DFT results

r2SCAN meta-GGA gives tetragonal PdPt2Au intermetallic (P4/mmm, no. 123) (remark: the magnetic order is undecided) a net magnetic moment μ of 0.20 μB/atom.